Relaxed structures from a DFT study of interstitial H in amorphous In-Nb oxide (In:Nb = 5:1)

They can include metastable forms and reference structures, such as a clean host or a free molecule. Learned potentials proposed many of the starting structures, and made any amorphous part.

A periodic cell (HIn50Nb10O100, charge +1), relaxed in HSE06:
161
Lattice="12.8532 0 0 0 12.8532 0 0 0 12.8532" pbc="T T T"
O 1.976 8.332 0.036
O 7.549 0.397 0.053
O 9.366 5.795 0.145
In 8.867 11.71 0.083
O 10.898 11.467 0.154
O 4.126 0.678 0.337
In 4.045 5.654 0.398
O 7.805 3.339 0.71
O 1.899 5.267 0.702
O 10.456 8.451 0.734
O 6.266 5.674 1.144
O 12.086 6.437 1.114
H 4.124 0.638 1.308
O 4.21 3.469 1.321
O 10.704 1.775 1.51
Nb 10.156 6.575 1.544
O 2.999 10.263 1.518
O 1.476 0.657 1.599
O 6.077 8.723 1.631
O 0.431 3.097 1.816
O 0.093 9.459 1.83
In 10.958 10.381 1.886
In 2.627 8.092 2.015
In 1.229 11.376 1.973
In 6.163 3.779 2.1
O 9.029 11.218 2.131
In 4.932 10.33 2.238
In 9.168 2.88 2.271
In 0.575 5.198 2.332
In 2.408 2.563 2.374
O 4.049 6.559 2.373
O 10.235 4.798 2.465
O 8.668 7.227 2.632
In 12.352 1.311 2.796
In 6.408 7.025 2.796
O 6.015 11.947 2.772
O 12.241 11.984 2.889
O 1.255 7.058 3.144
O 7.196 2.299 3.211
O 3.672 1.268 3.39
O 11.206 6.862 3.614
O 3.668 9.046 3.648
In 12.684 8.397 3.71
O 6.035 4.98 3.811
In 7.877 11.332 3.768
O 2.245 11.713 3.811
O 2.331 4.195 3.885
O 10.924 9.668 3.854
In 5.596 0.866 4.018
O 1.123 1.745 4.219
In 3.956 5.491 4.211
O 9.517 3.405 4.304
O 12.507 4.437 4.25
Nb 10.691 5.034 4.418
In 9.57 8.168 4.419
O 7.814 9.341 4.531
O 11.207 0.941 4.6
In 11.443 11.687 4.844
Nb 2.376 0.273 4.862
O 5.764 7.487 4.885
In 7.497 3.301 5.166
O 6.93 12.536 5.171
O 9.407 6.222 5.254
O 0.409 9.617 5.259
O 5.288 10.112 5.312
O 5.703 2.343 5.513
Nb 1.22 3.388 5.484
O 3.011 7.005 5.527
Nb 3.823 8.695 5.452
O 9.439 11.515 5.514
O 3.991 0.045 5.76
In 10.68 2.271 6.098
Nb 6.778 8.986 6.087
O 1.075 12.499 6.119
O 2.667 2.531 6.182
O 10.847 4.417 6.283
O 4.441 4.975 6.274
O 10.147 8.529 6.471
In 8.389 0.114 6.643
O 8.651 2.13 6.576
O 2.687 9.65 6.59
In 5.414 11.722 6.636
O 12.764 2.568 6.678
O 7.591 4.629 6.714
O 1.189 4.881 6.674
In 6.159 6.076 6.711
Nb 0.809 10.177 6.974
O 11.856 11.201 6.951
In 4.584 2.933 7.086
O 7.615 7.614 7.072
O 5.04 8.322 7.079
In 9.839 6.597 7.268
O 7.112 10.344 7.283
In 2.825 5.867 7.378
In 9.932 10.279 7.421
O 6.526 0.255 7.694
In 12.752 0.258 7.846
O 10.792 1.018 7.894
In 12.179 4.383 8.028
O 0.245 8.934 8.121
O 11.709 6.411 8.187
O 4.242 11.186 8.322
O 9.035 11.912 8.354
In 8.296 3.778 8.535
O 1.495 11.396 8.463
O 6.193 2.98 8.619
O 3.527 4.046 8.597
O 1.613 1.001 8.811
O 4.226 1.107 8.807
O 6.032 6.129 8.824
O 8.859 5.913 8.942
In 4.364 9.055 8.916
O 10.406 3.71 8.998
O 3.326 7.048 8.968
Nb 2.995 12.405 9.082
Nb 6.215 1.172 9.261
In 7.532 7.485 9.388
O 9.09 9.138 9.372
O 8.165 1.495 9.504
In 2.127 2.836 9.51
O 0.629 4.172 9.643
Nb 9.996 0.431 9.687
In 12.156 7.812 9.652
O 11.688 12.373 9.693
In 7.707 10.711 9.791
O 6.198 9.115 9.935
In 4.603 5.315 9.955
O 6.336 12.232 10.205
O 2.975 9.396 10.388
In 10.238 5.006 10.649
O 9.229 11.989 10.78
O 8.305 4.037 10.867
O 10.668 7.004 10.886
O 3.122 12.28 10.898
In 2.628 7.434 11.025
O 0.573 6.954 11.078
O 5.894 1.687 11.233
O 2.933 5.31 11.209
O 11.907 9.386 11.206
O 10.078 1.594 11.254
O 2.536 2.41 11.512
O 7.629 7.288 11.528
In 12.258 11.511 11.496
In 9.58 8.601 11.58
O 5.42 4.511 11.722
In 0.859 4.928 11.714
O 12.81 0.8 11.807
In 8.055 2.127 11.784
O 11.772 4.174 11.924
O 8.013 9.979 12.022
O 4.557 7.366 12.051
In 4.423 2.731 12.21
In 2.982 10.267 12.239
In 5.748 12.494 12.194
In 7.391 5.31 12.294
In 6.19 8.727 12.297
In 1.888 0.589 12.399
In 11.639 2.249 12.559
O 1.218 11.356 12.599
O 5.077 10.602 12.671
In 12.681 8.165 12.847

A periodic cell (HIn50Nb10O100, charge +1), relaxed in r2SCAN:
161
Lattice="12.8532 0 0 0 12.8532 0 0 0 12.8532" pbc="T T T"
O 1.975 8.312 0.035
O 7.569 0.441 0.109
O 4.109 0.715 0.091
O 9.389 5.763 0.099
In 8.88 11.74 0.105
O 10.916 11.451 0.153
In 4.053 5.646 0.382
O 7.802 3.38 0.704
O 1.914 5.115 0.73
O 10.506 8.454 0.732
O 6.285 5.707 1.145
O 12.108 6.395 1.116
O 4.207 3.449 1.36
O 10.623 1.722 1.517
Nb 10.165 6.566 1.507
O 3.029 10.25 1.515
O 2.015 0.543 1.588
O 6.121 8.736 1.629
H 2.962 0.322 1.69
O 0.399 2.889 1.719
O 0.116 9.445 1.842
In 10.995 10.406 1.905
In 2.657 8.08 2.007
In 1.257 11.3 2.011
In 6.164 3.801 2.069
O 9.061 11.218 2.146
In 4.972 10.343 2.215
In 9.123 2.867 2.272
In 0.577 5.153 2.33
In 2.453 2.601 2.41
O 10.221 4.776 2.437
O 4.079 6.543 2.366
O 8.683 7.252 2.591
O 6.077 11.965 2.731
In 6.442 7.043 2.801
In 12.191 1.39 2.926
O 12.321 12.072 2.87
O 1.284 7.02 3.129
O 7.176 2.282 3.184
O 11.206 6.864 3.606
O 3.682 9.049 3.634
O 3.632 1.28 3.653
In 12.708 8.356 3.704
O 2.298 4.23 3.829
O 6.078 4.927 3.841
In 7.943 11.358 3.809
In 5.665 0.891 3.874
O 10.986 9.712 3.881
O 2.317 11.706 3.862
O 1.086 1.785 4.164
O 12.472 4.378 4.173
In 3.97 5.485 4.204
O 9.45 3.417 4.308
Nb 10.628 5.049 4.391
In 9.589 8.204 4.388
O 7.812 9.343 4.498
O 11.03 0.947 4.614
Nb 2.305 0.282 4.94
O 5.762 7.475 4.857
In 11.552 11.714 4.922
In 7.414 3.352 5.163
O 9.31 6.232 5.163
O 0.482 9.554 5.24
O 6.905 12.559 5.174
O 5.286 10.139 5.317
Nb 3.831 8.677 5.443
O 5.673 2.26 5.508
Nb 1.148 3.418 5.464
O 2.997 6.987 5.51
O 9.471 11.521 5.536
O 0.661 12.569 5.851
In 10.602 2.311 6.129
Nb 6.796 9.002 6.086
O 2.614 2.567 6.174
O 10.806 4.481 6.269
O 4.442 4.957 6.253
O 3.564 12.796 6.303
O 10.168 8.489 6.437
O 8.575 2.173 6.606
O 12.69 2.61 6.638
O 1.135 4.942 6.627
O 2.728 9.597 6.647
In 5.39 11.786 6.587
In 8.404 0.124 6.684
O 7.624 4.697 6.703
In 6.136 6.101 6.732
Nb 0.799 10.015 7.012
In 4.555 2.905 7.074
O 7.642 7.624 7.086
O 5.077 8.278 7.066
O 11.852 11.014 7.061
In 9.773 6.547 7.214
O 7.163 10.368 7.262
In 2.802 5.861 7.373
In 9.876 10.221 7.447
O 6.521 0.252 7.705
In 12.698 0.17 7.817
O 10.74 0.953 7.827
In 12.165 4.4 8.017
O 11.641 6.402 8.179
O 0.413 8.707 8.167
O 1.489 11.425 8.229
O 4.325 11.137 8.328
O 9.031 11.895 8.396
In 8.289 3.769 8.526
O 1.583 1.02 8.64
O 6.197 3.031 8.578
O 3.515 4.074 8.566
O 4.229 1.212 8.821
O 6.058 6.123 8.848
In 4.369 9.038 8.905
Nb 3.034 12.439 8.854
O 10.419 3.651 8.983
O 8.877 5.894 8.962
O 3.355 7.034 8.959
Nb 6.235 1.222 9.28
In 2.116 2.812 9.423
In 7.56 7.489 9.4
O 9.105 9.149 9.371
O 8.214 1.522 9.465
O 0.662 4.215 9.584
Nb 10.008 0.467 9.71
In 12.142 7.756 9.665
O 11.743 12.437 9.727
In 7.696 10.744 9.806
O 6.212 9.125 9.933
In 4.616 5.284 9.953
O 6.335 12.278 10.238
O 2.939 9.389 10.356
In 10.253 4.985 10.646
O 2.997 12.226 10.662
O 9.235 12.028 10.813
O 8.313 4.036 10.853
O 10.671 6.998 10.931
In 2.616 7.431 11
O 0.568 6.899 11.097
O 6.017 1.806 11.193
O 2.954 5.34 11.226
O 11.918 9.393 11.183
O 10.145 1.62 11.29
O 2.467 2.532 11.459
O 7.653 7.304 11.538
In 12.311 11.524 11.521
In 9.616 8.652 11.573
In 0.917 4.839 11.69
In 8.11 2.143 11.807
O 5.404 4.505 11.761
O 11.802 4.161 11.918
O 0.037 0.762 11.976
O 8.027 10.005 12.023
O 4.552 7.401 12.067
In 2.049 0.566 12.239
In 4.414 2.678 12.209
In 3.015 10.246 12.215
In 5.748 12.549 12.239
In 7.393 5.316 12.276
In 6.207 8.738 12.291
O 1.273 11.352 12.631
In 11.729 2.264 12.665
O 5.094 10.604 12.665
In 12.684 8.132 12.829

A periodic cell (HIn50Nb10O100, charge +1), relaxed in HSE06:
161
Lattice="12.8532 0 0 0 12.8532 0 0 0 12.8532" pbc="T T T"
O 4.114 0.697 0.049
In 12.684 8.136 0.006
O 7.56 0.405 0.058
O 1.972 8.314 0.052
In 8.863 11.71 0.098
O 9.355 5.8 0.153
O 10.898 11.461 0.168
In 4.038 5.632 0.379
O 7.795 3.357 0.704
O 1.897 5.13 0.709
O 10.478 8.454 0.746
O 6.282 5.691 1.144
O 12.089 6.413 1.126
O 4.209 3.427 1.346
O 10.647 1.789 1.526
Nb 10.151 6.59 1.538
O 3.021 10.248 1.526
H 2.981 0.335 1.644
O 2.036 0.551 1.562
O 6.098 8.722 1.621
O 0.439 2.908 1.763
O 0.091 9.476 1.843
In 10.979 10.427 1.92
In 2.67 8.079 2.018
In 1.251 11.32 1.998
In 6.154 3.798 2.069
O 9.043 11.227 2.147
In 4.97 10.338 2.198
In 9.131 2.913 2.267
In 0.575 5.162 2.317
In 2.467 2.598 2.434
O 4.064 6.533 2.354
O 10.229 4.806 2.454
O 8.675 7.253 2.629
In 6.435 7.035 2.795
O 6.058 11.944 2.756
In 12.21 1.423 2.928
O 12.322 12.103 2.869
O 1.266 7.04 3.098
O 7.167 2.292 3.183
O 11.19 6.884 3.609
O 3.695 9.046 3.645
O 3.637 1.266 3.65
In 12.694 8.363 3.688
O 2.318 4.234 3.842
O 6.051 4.941 3.817
In 7.927 11.35 3.806
In 5.662 0.891 3.88
O 10.984 9.729 3.884
O 2.278 11.724 3.854
O 1.106 1.799 4.184
O 12.479 4.423 4.176
In 3.978 5.488 4.202
O 9.441 3.453 4.294
Nb 10.64 5.053 4.404
In 9.595 8.213 4.409
O 7.825 9.357 4.533
O 11.059 0.983 4.612
Nb 2.291 0.281 4.931
O 5.779 7.489 4.859
In 11.55 11.758 4.917
In 7.439 3.315 5.167
O 9.373 6.249 5.215
O 6.895 12.549 5.167
O 0.447 9.46 5.293
O 5.286 10.131 5.337
Nb 3.842 8.675 5.444
O 5.689 2.256 5.513
Nb 1.178 3.441 5.472
O 3.033 6.985 5.501
O 9.48 11.554 5.527
O 0.66 12.59 5.848
Nb 6.789 9.004 6.095
In 10.643 2.297 6.157
O 2.629 2.604 6.182
O 10.824 4.452 6.254
O 4.462 4.965 6.259
O 3.566 12.793 6.258
O 10.142 8.519 6.458
O 8.617 2.141 6.58
O 12.723 2.655 6.63
O 1.168 4.96 6.626
O 2.706 9.571 6.616
In 5.374 11.783 6.587
In 8.382 0.114 6.669
O 7.601 4.662 6.693
In 6.154 6.095 6.729
Nb 0.791 9.994 7.014
O 11.864 11.022 7.041
In 4.578 2.921 7.07
O 7.621 7.625 7.084
O 5.07 8.29 7.069
In 9.794 6.593 7.245
O 7.169 10.357 7.257
In 2.836 5.866 7.366
In 9.887 10.252 7.432
O 6.523 0.226 7.701
In 12.723 0.133 7.846
O 10.802 0.97 7.876
In 12.171 4.42 8.005
O 11.652 6.416 8.191
O 0.381 8.752 8.21
O 1.503 11.429 8.192
O 4.3 11.128 8.315
O 9.046 11.904 8.379
In 8.293 3.79 8.518
O 1.6 1.022 8.642
O 6.23 2.99 8.558
O 3.534 4.063 8.573
O 4.26 1.17 8.802
O 6.043 6.114 8.845
Nb 3.038 12.443 8.847
O 8.856 5.905 8.942
In 4.368 9.037 8.911
O 10.409 3.697 8.963
O 3.346 7.035 8.96
Nb 6.257 1.202 9.265
In 2.111 2.824 9.41
In 7.539 7.484 9.398
O 9.087 9.139 9.385
O 8.221 1.49 9.461
O 0.645 4.199 9.584
Nb 10.01 0.434 9.709
In 12.14 7.758 9.695
In 7.702 10.724 9.809
O 11.737 12.406 9.754
O 6.204 9.116 9.932
In 4.602 5.298 9.961
O 6.349 12.262 10.221
O 2.965 9.372 10.382
In 10.252 4.975 10.641
O 2.973 12.224 10.633
O 9.244 12.001 10.799
O 8.325 4.037 10.868
O 10.649 6.98 10.918
In 2.612 7.429 11.014
O 0.566 6.908 11.112
O 6.019 1.799 11.163
O 2.938 5.343 11.216
O 11.918 9.374 11.223
O 10.126 1.6 11.27
O 2.494 2.507 11.424
O 7.628 7.288 11.532
In 12.297 11.508 11.549
In 9.587 8.608 11.59
In 0.9 4.855 11.682
In 8.097 2.131 11.796
O 5.389 4.498 11.757
O 11.798 4.142 11.906
O 0.032 0.754 12
O 8.022 9.981 12.027
O 4.543 7.379 12.07
In 2.047 0.569 12.218
In 4.422 2.662 12.195
In 3 10.232 12.232
In 5.738 12.528 12.202
In 7.387 5.307 12.283
In 6.188 8.721 12.288
In 11.697 2.244 12.629
O 1.276 11.357 12.626
O 5.08 10.593 12.658

A periodic cell (HIn50Nb10O100, charge +1), relaxed in r2SCAN:
161
Lattice="12.8532 0 0 0 12.8532 0 0 0 12.8532" pbc="T T T"
O 2.009 8.34 0.02
O 7.551 0.437 0.104
O 9.424 5.759 0.089
O 10.914 11.444 0.122
In 8.875 11.743 0.104
O 4.054 0.739 0.161
In 4.095 5.66 0.391
O 7.859 3.373 0.722
O 1.966 5.307 0.681
O 10.52 8.454 0.719
O 12.133 6.424 1.114
O 6.308 5.691 1.155
O 4.218 3.431 1.402
O 10.707 1.717 1.464
Nb 10.198 6.564 1.499
O 3.026 10.27 1.524
O 1.495 0.651 1.635
O 6.141 8.746 1.629
O 0.448 3.078 1.721
O 0.155 9.453 1.828
In 11.023 10.397 1.886
In 2.655 8.075 1.998
In 1.299 11.397 1.989
In 6.202 3.774 2.065
O 9.082 11.213 2.138
In 4.976 10.357 2.179
In 9.205 2.841 2.269
In 0.633 5.166 2.292
In 2.464 2.449 2.367
O 10.28 4.776 2.438
O 4.114 6.56 2.388
O 8.705 7.237 2.585
O 6.112 11.951 2.709
In 12.354 1.295 2.761
In 6.453 7.045 2.796
O 12.291 11.975 2.885
O 7.203 2.244 3.177
O 1.294 7.026 3.156
O 11.237 6.864 3.628
O 3.673 9.051 3.642
O 3.604 1.113 3.673
In 12.731 8.397 3.704
O 2.354 4.164 3.816
O 6.107 4.903 3.84
In 7.957 11.341 3.798
In 5.686 0.853 3.852
O 10.983 9.681 3.871
O 2.259 11.671 3.981
O 1.065 1.823 4.178
O 12.519 4.415 4.226
In 3.993 5.44 4.188
O 9.46 3.424 4.291
Nb 10.64 5.064 4.397
In 9.597 8.192 4.381
O 11.114 0.96 4.514
O 7.821 9.332 4.504
H 1.783 10.959 4.464
O 5.78 7.469 4.857
In 11.536 11.726 4.887
Nb 2.35 0.514 5.125
In 7.408 3.335 5.142
O 0.576 9.763 5.126
O 9.314 6.228 5.169
O 6.887 12.521 5.177
O 5.288 10.125 5.33
Nb 1.097 3.477 5.391
Nb 3.854 8.64 5.435
O 5.641 2.248 5.466
O 3.024 6.953 5.503
O 9.468 11.532 5.518
O 0.747 12.629 5.896
In 10.614 2.275 6.041
O 2.592 2.409 6.096
Nb 6.806 8.99 6.091
O 10.795 4.463 6.263
O 4.465 4.928 6.251
O 10.186 8.489 6.439
O 3.581 12.81 6.412
O 8.586 2.151 6.555
O 12.69 2.645 6.611
O 1.227 4.895 6.629
O 2.724 9.565 6.627
In 5.398 11.75 6.62
In 8.38 0.117 6.671
O 7.628 4.664 6.696
In 6.158 6.081 6.731
Nb 0.82 10.048 7.005
O 11.862 11.035 7.005
In 4.526 2.874 7.052
O 7.658 7.614 7.087
O 5.093 8.257 7.071
In 9.804 6.546 7.218
O 7.16 10.36 7.272
In 2.852 5.855 7.385
In 9.889 10.226 7.445
O 6.499 0.264 7.707
In 12.688 0.17 7.837
O 10.746 0.973 7.804
In 12.15 4.343 8.026
O 0.357 8.701 8.075
O 11.677 6.363 8.169
O 1.486 11.381 8.259
O 4.316 11.116 8.355
O 9.02 11.902 8.377
In 8.289 3.761 8.523
O 6.169 3.032 8.582
O 3.502 4.028 8.552
O 1.583 0.991 8.655
O 6.073 6.108 8.848
O 4.213 1.202 8.866
In 4.383 9.017 8.913
Nb 3.039 12.427 8.909
O 10.405 3.636 9.003
O 8.887 5.887 8.951
O 3.376 7.034 8.959
Nb 6.22 1.222 9.291
O 8.196 1.532 9.448
In 7.576 7.483 9.403
O 9.112 9.163 9.361
In 2.112 2.78 9.469
O 0.66 4.187 9.58
In 12.176 7.736 9.648
Nb 9.989 0.473 9.686
O 11.696 12.385 9.683
In 7.69 10.747 9.812
In 4.654 5.211 9.936
O 6.225 9.116 9.936
O 6.325 12.286 10.252
O 2.953 9.381 10.358
In 10.255 4.992 10.648
O 3.002 12.245 10.711
O 9.206 12.052 10.801
O 8.307 4.036 10.855
O 10.678 7.006 10.894
In 2.66 7.415 11.012
O 0.599 6.908 11.087
O 5.988 1.804 11.213
O 2.989 5.317 11.177
O 11.939 9.39 11.16
O 10.123 1.625 11.264
O 2.429 2.557 11.518
O 7.673 7.302 11.539
In 12.315 11.532 11.492
In 9.652 8.669 11.56
In 0.952 4.846 11.685
O 0.037 0.792 11.798
In 8.095 2.144 11.813
O 5.422 4.491 11.785
O 11.823 4.184 11.9
O 8.044 10.004 12.015
O 4.582 7.404 12.081
In 4.385 2.684 12.239
In 3.01 10.264 12.21
In 7.416 5.323 12.285
In 6.229 8.744 12.29
In 5.699 12.58 12.257
In 1.996 0.591 12.391
In 11.737 2.264 12.572
O 1.262 11.359 12.613
O 5.096 10.613 12.667
In 12.721 8.154 12.825

A periodic cell (HIn50Nb10O100, charge +1), relaxed in HSE06:
161
Lattice="12.8532 0 0 0 12.8532 0 0 0 12.8532" pbc="T T T"
O 2.007 8.339 0.041
O 7.539 0.4 0.055
O 4.062 0.717 0.107
O 9.396 5.787 0.141
O 10.892 11.452 0.128
In 8.855 11.711 0.092
In 4.081 5.64 0.392
O 7.855 3.349 0.724
O 1.953 5.307 0.663
O 10.489 8.452 0.726
O 12.117 6.444 1.12
O 6.305 5.672 1.156
O 4.225 3.407 1.384
O 10.737 1.782 1.471
Nb 10.186 6.589 1.526
O 3.018 10.271 1.538
O 1.508 0.667 1.627
O 6.115 8.73 1.618
O 0.493 3.106 1.78
O 0.125 9.485 1.822
In 11.007 10.424 1.895
In 2.67 8.077 2.011
In 1.298 11.422 1.992
In 6.195 3.767 2.069
O 9.061 11.218 2.134
In 4.975 10.357 2.15
In 9.223 2.893 2.259
In 0.627 5.188 2.28
In 2.473 2.462 2.391
O 4.101 6.55 2.377
O 10.299 4.808 2.456
O 8.697 7.234 2.618
O 6.093 11.931 2.735
In 12.377 1.327 2.762
In 6.442 7.036 2.789
O 12.287 12.001 2.884
O 1.273 7.056 3.128
O 7.191 2.251 3.179
O 11.228 6.881 3.635
O 3.61 1.13 3.68
In 12.715 8.417 3.689
O 3.681 9.047 3.655
O 2.38 4.177 3.844
O 6.088 4.913 3.822
In 7.942 11.327 3.795
In 5.681 0.85 3.861
O 10.968 9.69 3.863
O 2.23 11.711 3.979
O 1.08 1.852 4.19
O 12.531 4.456 4.247
In 4.01 5.444 4.192
O 9.457 3.458 4.273
Nb 10.653 5.068 4.413
In 9.599 8.198 4.399
O 11.149 0.984 4.519
O 7.828 9.339 4.538
H 1.772 11.002 4.469
O 5.788 7.48 4.856
In 11.534 11.756 4.879
Nb 2.348 0.546 5.141
In 7.433 3.298 5.145
O 0.549 9.751 5.141
O 9.371 6.243 5.214
O 6.874 12.503 5.171
Nb 1.114 3.508 5.389
Nb 3.864 8.633 5.433
O 5.281 10.111 5.357
O 5.662 2.239 5.479
O 3.057 6.946 5.494
O 9.473 11.552 5.502
O 0.766 12.682 5.909
In 10.653 2.261 6.061
O 2.6 2.414 6.098
Nb 6.795 8.987 6.101
O 10.801 4.436 6.251
O 4.49 4.933 6.26
O 3.595 12.811 6.378
O 8.629 2.109 6.514
O 10.17 8.514 6.457
In 8.361 0.102 6.648
O 12.715 2.702 6.606
O 1.282 4.903 6.621
O 2.695 9.517 6.607
In 5.388 11.743 6.625
O 7.617 4.626 6.69
In 6.182 6.067 6.734
In 4.537 2.883 7.042
Nb 0.819 10.038 6.997
O 11.872 11.06 6.979
O 7.638 7.61 7.081
O 5.086 8.257 7.074
In 9.827 6.587 7.246
O 7.16 10.344 7.27
In 2.894 5.86 7.379
In 9.904 10.253 7.428
O 6.509 0.235 7.704
In 12.711 0.137 7.871
O 10.805 0.996 7.853
In 12.144 4.349 8.024
O 0.309 8.743 8.089
O 11.691 6.369 8.177
O 1.495 11.382 8.22
O 4.29 11.101 8.343
O 9.04 11.908 8.352
In 8.289 3.785 8.526
O 6.199 2.989 8.556
O 3.523 4.012 8.56
O 1.6 0.988 8.666
O 6.066 6.087 8.85
O 4.245 1.157 8.855
O 8.87 5.903 8.933
In 4.378 9.013 8.917
Nb 3.047 12.43 8.903
O 10.391 3.68 8.997
O 3.373 7.031 8.964
Nb 6.244 1.207 9.271
O 8.206 1.507 9.438
In 7.556 7.478 9.402
O 9.094 9.155 9.369
In 2.108 2.789 9.46
O 0.643 4.168 9.581
Nb 9.986 0.438 9.678
In 12.179 7.737 9.669
O 11.689 12.359 9.708
In 7.692 10.726 9.807
In 4.636 5.228 9.948
O 6.216 9.103 9.935
O 6.337 12.267 10.23
O 2.974 9.359 10.386
In 10.25 4.989 10.652
O 2.982 12.23 10.679
O 9.211 12.022 10.779
O 8.315 4.039 10.872
O 10.659 6.994 10.876
In 2.656 7.41 11.032
O 0.597 6.917 11.097
O 10.098 1.601 11.242
O 5.996 1.798 11.179
O 2.967 5.318 11.165
O 11.941 9.373 11.193
O 2.454 2.53 11.489
O 7.649 7.284 11.532
In 12.304 11.519 11.517
In 9.628 8.633 11.569
In 0.933 4.859 11.676
O 0.029 0.78 11.822
In 8.081 2.13 11.805
O 5.404 4.483 11.78
O 11.818 4.164 11.891
O 8.036 9.977 12.013
O 4.577 7.373 12.082
In 4.395 2.664 12.222
In 2.992 10.254 12.226
In 5.691 12.556 12.21
In 7.408 5.314 12.293
In 6.21 8.725 12.284
In 1.994 0.597 12.386
In 11.694 2.239 12.525
O 1.267 11.369 12.615
O 5.081 10.6 12.659
In 12.72 8.163 12.85

A periodic cell (HIn50Nb10O100, charge -1), relaxed in r2SCAN:
161
Lattice="12.8532 0 0 0 12.8532 0 0 0 12.8532" pbc="T T T"
In 8.931 11.695 0.01
O 7.623 0.406 0.053
O 4.108 0.739 0.073
O 9.4 5.843 0.121
O 10.983 11.56 0.116
In 4.153 5.61 0.382
O 7.908 3.362 0.683
O 1.992 5.409 0.676
O 10.512 8.503 0.738
O 12.124 6.447 1.093
O 6.378 5.695 1.153
O 4.278 3.468 1.305
O 10.784 1.778 1.397
Nb 10.199 6.641 1.525
O 3.155 10.317 1.489
O 1.545 0.691 1.597
O 0.55 3.141 1.679
O 6.04 8.858 1.752
O 0.187 9.491 1.831
In 2.699 8.003 1.872
In 11.084 10.451 1.873
O 9.089 11.107 2.026
In 1.405 11.403 2.017
In 6.251 3.772 2.057
In 9.278 2.869 2.243
In 0.644 5.192 2.288
In 2.529 2.534 2.357
O 10.273 4.835 2.419
O 4.178 6.56 2.362
O 8.701 7.338 2.605
O 6.068 12.001 2.581
In 12.459 1.37 2.689
In 4.847 10.335 2.699
In 6.496 7.08 2.767
O 12.357 12.026 2.844
O 7.275 2.218 3.13
O 1.291 7.039 3.062
O 3.689 1.337 3.645
O 11.212 6.945 3.597
O 3.359 8.966 3.619
In 7.898 11.379 3.636
In 12.783 8.415 3.692
In 5.689 0.902 3.804
O 2.388 4.281 3.822
O 6.12 4.822 3.85
O 11.088 9.714 3.905
O 2.429 11.777 3.903
O 1.157 1.898 4.121
O 12.515 4.512 4.204
In 4.045 5.583 4.222
O 9.502 3.474 4.264
O 11.179 1.117 4.39
Nb 10.669 5.128 4.369
In 9.555 8.317 4.428
O 7.694 9.408 4.493
O 5.887 7.317 4.824
In 11.468 11.885 4.785
Nb 2.341 0.4 4.969
O 4.959 10.162 5.012
In 7.485 3.264 5.109
O 9.395 11.749 5.115
O 6.752 12.463 5.099
O 9.322 6.306 5.154
O 1.08 9.341 5.251
Nb 1.227 3.522 5.401
O 2.916 7.042 5.432
O 5.7 2.267 5.485
Nb 3.195 8.899 5.452
O 0.716 12.794 5.815
Nb 6.5 8.98 5.947
In 10.65 2.306 6.009
O 2.642 2.557 6.129
O 10.799 4.543 6.255
O 4.439 5.073 6.287
O 3.543 0.038 6.393
O 8.639 2.004 6.428
O 10.093 8.508 6.474
H 2.718 10.35 6.49
In 5.272 11.739 6.496
In 8.329 12.824 6.544
O 12.701 2.726 6.553
In 6.28 5.991 6.624
O 7.756 4.602 6.657
O 1.265 4.966 6.655
O 11.91 11.047 6.687
O 4.642 8.566 6.863
In 4.555 2.987 7.001
O 7.391 7.745 7.084
O 6.839 10.368 7.14
In 9.923 6.527 7.183
Nb 0.842 9.849 7.159
In 2.789 6.147 7.374
O 1.894 8.37 7.521
O 6.478 0.223 7.636
In 12.709 0.078 7.752
O 10.804 0.962 7.787
In 10.324 10.063 7.783
In 12.23 4.366 7.971
O 11.808 6.399 8.152
O 1.458 11.335 8.201
O 9.076 11.76 8.221
O 4.243 11.135 8.309
O 12.305 9.261 8.357
O 6.221 3.008 8.54
O 3.516 4.018 8.541
O 1.561 0.984 8.609
In 8.29 3.822 8.552
O 6.226 5.919 8.773
O 4.235 1.195 8.906
O 10.439 3.687 8.941
O 8.956 5.955 8.903
In 4.349 9.052 8.898
Nb 3.026 12.476 8.865
O 3.641 6.951 9.071
Nb 6.24 1.174 9.21
In 7.547 7.464 9.341
O 8.246 1.479 9.355
In 2.128 2.776 9.422
O 9.143 9.118 9.414
Nb 9.982 0.407 9.579
O 0.655 4.153 9.604
O 11.686 12.241 9.591
In 12.207 7.721 9.714
In 7.669 10.7 9.692
O 6.231 9.089 9.803
In 4.699 5.168 9.861
O 6.391 12.285 10.197
O 2.906 9.352 10.338
In 10.335 4.973 10.617
O 9.213 11.964 10.69
O 2.947 12.245 10.654
O 8.384 4.034 10.83
O 10.711 6.969 10.936
In 2.73 7.394 11.045
O 0.664 6.88 11.08
O 10.142 1.557 11.165
O 6.067 1.795 11.163
O 3.059 5.288 11.2
O 11.939 9.372 11.268
O 2.463 2.562 11.483
O 7.624 7.312 11.509
In 12.361 11.503 11.453
In 9.61 8.598 11.577
O 0.093 0.78 11.665
O 5.499 4.5 11.731
In 1.01 4.818 11.693
In 8.129 2.122 11.77
O 11.856 4.161 11.905
O 8.036 9.968 12.002
In 4.447 2.674 12.153
O 4.571 7.451 12.218
In 3.052 10.29 12.185
In 5.761 12.54 12.244
In 7.457 5.323 12.258
O 5.117 10.593 12.332
In 2.031 0.596 12.37
In 11.74 2.199 12.442
In 6.219 8.786 12.397
O 1.297 11.375 12.62
In 12.739 8.164 12.85
O 1.998 8.406 12.831
